Calculated properties

Task: estimate the r2SCAN meta-GGA result for ZnO (P63mc) with H on 2.08% of the O sites (8.8×10²⁰ cm⁻³) (periodic array of neutral dopants, at the undoped r2SCAN lattice, site symmetry 3m) (remark: not checked against measurements; another form is close in energy, and other methods may prefer it).
Answer: SOC correction to E_F − E_C in a rigid-band model of the pristine host at equal electron density 0.000 eV

Task: estimate the r2SCAN meta-GGA result for Ta-substituted β-Ga2O3 (C2/m, Ta on Ga sites, Ta/(Ta+Ga) = 8.33 at.%, 3.2×10²¹ cm⁻³) (periodic array of neutral dopants, site beside 6 O, at the undoped r2SCAN lattice) (remark: not checked against measurements; dopant states pin the Fermi level, so the carrier count is an estimate).
Answer: SOC correction to E_F − E_C in a rigid-band model of the pristine host at equal electron density -0.001 eV

Task: estimate the r2SCAN meta-GGA result for SiGe:P (F-43m, [P] = 1.5×10²¹ cm⁻³, 6.25% of the Si sublattice) (ordered alloy, neutral dopants in a periodic supercell, undoped r2SCAN lattice parameters) (remark: not checked against measurements).
Answer: SOC correction to E_F − E_C in a rigid-band model of the pristine host at equal electron density 0.000 eV

Q: What does r2SCAN meta-GGA give for As-substituted Si3Ge (P-4m2, 0.694% of Si atoms replaced, dopant density 2.5×10²⁰ cm⁻³) (ordered alloy, periodic array of neutral dopants, site beside 2 Si and 2 Ge, at the undoped r2SCAN lattice, site symmetry mm2) (remark: not checked against measurements; another form is close in energy, and other methods may prefer it)?
A: The SOC correction to E_F − E_C in a rigid-band model of the pristine host at equal electron density is 0.000 eV.

Q: What does r2SCAN meta-GGA give for 3C-SiC (F-43m) with Bi on 6.25% of the Si sites (3.0×10²¹ cm⁻³) (periodic array of neutral dopants, at the undoped r2SCAN lattice) (remark: not checked against measurements)?
A: The SOC correction to E_F − E_C in a rigid-band model of the pristine host at equal electron density is 0.000 eV.

Q: What does r2SCAN meta-GGA give for In2O3 (cubic, Ia-3) with 6.25% Ge occupancy of the In sublattice (1.9×10²¹ cm⁻³) (periodic array of neutral dopants, site beside 6 O, at the undoped r2SCAN lattice, site symmetry -3) (remark: not checked against measurements; another form is close in energy, and other methods may prefer it)?
A: The SOC correction to E_F − E_C in a rigid-band model of the pristine host at equal electron density is -0.002 eV.

Task: estimate the r2SCAN meta-GGA result for In2O3 (cubic, Ia-3) with 6.25% Hf occupancy of the In sublattice (1.9×10²¹ cm⁻³) (periodic array of neutral dopants, site beside 6 O, at the undoped r2SCAN lattice, site symmetry 2) (remark: not checked against measurements; another form is close in energy, and other methods may prefer it).
Answer: SOC correction to E_F − E_C in a rigid-band model of the pristine host at equal electron density -0.002 eV

Q: What does r2SCAN meta-GGA give for GaAs (F-43m) with Se on 6.25% of the As sites (1.4×10²¹ cm⁻³) (periodic array of neutral dopants, at the undoped r2SCAN lattice) (remark: not checked against measurements)?
A: The SOC correction to E_F − E_C in a rigid-band model of the pristine host at equal electron density is -0.001 eV.